Computed values

## ordered Na0.8Li0.2At (R-3m, #166)
r2SCAN shifted to the HSE06 gap + spin-orbit coupling results
refractive index in the long-wavelength limit: 2.06
high-frequency dielectric constant ε_∞: 4.25
refractive index n (λ = 589 nm): 2.19
zero-frequency electronic birefringence Δn(0): 0.001
birefringence (λ = 589 nm): 0.001
photon energy hν at the 1 per micron onset of direct absorption: 2.57 eV

## C10H8N4O2 (P2_1/c, #14)
r2SCAN+rVV10 shifted to the HSE06 gap results
theoretical excess of the optical onset over the energy gap: 0.03 eV
photon energy hν at the 10 per micron onset of direct absorption: 2.38 eV
direct contribution to the absorption coefficient at 589 nm: 0.00 per μm
η_max of an ideal 0.5 μm thick solar cell (direct transitions only): 15.3 %

## Zr2VPdN (P4/mmm, #123)
r²SCAN results
bare intraband plasma frequency ħω_p: 3.11 eV
minimum principal-axis bare plasma energy ħω_p,min: 1.97 eV
lowest bulk plasmon energy: 13.17 eV
opaque-surface solar absorptance α_sol: 47 %
T_vis of a 10 nm film: 22 %
hyperbolic bandwidth: 0.00 eV

## RbFeP2O7 (P21/c)
r2SCAN+U results
Pugh's ratio B/G: 1.53
v_l: 5.70 km s⁻¹
shear wave velocity: 3.37 km s⁻¹
average sound velocity: 3.73 km s⁻¹
Debye temperature: 464 K
κ_min: 1.2 W/mK

## FeCoAlGe (F-43m, #216)
r²SCAN results
electronic density of states at the Fermi level N(E_F): 0.19 per eV per atom

## ScTeS (Cmcm)
r2SCAN+rVV10 results
elastic stiffness constant C44: 13.6 GPa
elastic stiffness constant C55: 28.1 GPa
elastic stiffness constant C66: 20.2 GPa

## TlBi2InO6 (R3, #146)
r²SCAN results
electron eff. mass (ab plane): 4.2 m0
electron effective mass along the c axis: 1.2 m0

## TaMoC (C2/m)
r²SCAN results
mean Ta Bader volume: 14.2 Å³
mean Mo Bader volume: 15.2 Å³
mean C Bader volume: 10.0 Å³

## Pt8CuGa2 (C2/m, #12)
r²SCAN results
Pt 5d orbital occupancy per atom: 9.0
mean energy of the filled platinum 5d states measured from the Fermi level: -3.41 eV
Cu 3d orbital occupancy per atom: 9.7
mean energy of the filled copper 3d states measured from the Fermi level: -2.35 eV
Ga 4s orbital occupancy per atom: 1.1
mean energy of the filled gallium 4s states measured from the Fermi level: -7.96 eV

## K2MnZr2Se6 (C2/m, #12)
r2SCAN+rVV10 results
average spin moment per Mn atom including induced moments: 5 μ_B

## Zr5C3N2 (R-3m, #166)
r²SCAN results
wavelength at the reflectance minimum: 580 nm
reflectivity at the dip: 21 %

## Na2Pb3Br8 (C2/m, #12)
r2SCAN+rVV10 results
electron effective mass: 0.53 m0